Computed values

r2SCAN meta-GGA run on Zr₅CSb₃ (#193) finished: highest phonon frequency = 608 cm-1, mean phonon frequency = 186 cm-1, Debye temperature of the mean phonon frequency = 356 K, widest phonon gap = 124 cm-1, zero point energy = 34.5 meV/atom, isochoric specific heat at 298 K = 0.248 J/(g K)